Computed values

1. Mg2CdZnO4 [P3m1], P3m1 ordered phase, 30% dissimilar pairs: DFT (PBE) energy relative to the P3m1 ordering with 40% unlike pairs 0.270 meV atom⁻¹